{"formula": "ScHfCoZn", "sg": "#99", "case": "ferromagnetic order", "xc": "vdW-DF-cx", "remark": "doubtful: it includes the strain energy of another functional's geometry", "formation energy [eV/atom]": -0.35}
{"formula": "CsNaLiSb", "sg": "#11", "xc": "PBEsol", "formation energy [eV/atom]": -0.45}
{"formula": "Ru2AgCu5", "sg": "#156", "xc": "vdW-DF-C09", "remark": "doubtful: it includes the strain energy of another functional's geometry", "formation energy [eV/atom]": 0.26}
{"formula": "PtAgIr6", "sg": "#123", "xc": "r²SCAN+SOC", "formation energy [eV/atom]": 0.29}
{"formula": "Ni2PdIn2", "sg": "#156", "xc": "PET-OMat-S (machine-learned potential)", "formation energy [eV/atom]": -0.18}
{"formula": "VAu", "sg": "#123", "xc": "RPA@r²SCAN", "formation energy [eV/atom]": 0.04}
{"formula": "In3Ga3PSb5", "sg": "#25", "xc": "HSE06", "remark": "doubtful: it includes the strain energy of another functional's geometry", "formation energy [eV/atom]": 0.04}
{"formula": "Ga2AsSb", "sg": "#160", "xc": "r2SCAN", "formation energy [eV/atom]": -0.31}
{"formula": "ZrRuCoAl", "sg": "#216", "xc": "RPA@PBEsol", "remark": "doubtful: it includes the strain energy of another functional's geometry", "formation energy [eV/atom]": -0.60}
{"formula": "Nb2Os3Sn2", "sg": "R3m", "xc": "HSE06", "formation energy [eV/atom]": -0.29}
{"formula": "MgHfPtZn", "sg": "#111", "xc": "r²SCAN+SOC", "remark": "doubtful: it includes the strain energy of another functional's geometry", "formation energy [eV/atom]": -0.64}
{"formula": "Cr3Sn", "sg": "#223", "xc": "AM05", "formation energy [eV/atom]": 0.22}
{"formula": "AlGaBr6", "sg": "Fm-3m", "xc": "SevenNet-l3i5 (machine-learned potential)", "formation energy [eV/atom]": -0.76}
{"formula": "Mg2PbSe2Te", "sg": "Cmc21", "xc": "LDA", "remark": "doubtful: it includes the strain energy of another functional's geometry", "formation energy [eV/atom]": -0.82}
{"formula": "Co3Ni2AgIn2", "sg": "#160", "xc": "PET-OMat-S (machine-learned potential)", "formation energy [eV/atom]": 0.23}
{"formula": "ScCo5", "sg": "#191", "xc": "LDA", "remark": "doubtful: it includes the strain energy of another functional's geometry", "formation energy [eV/atom]": -0.08}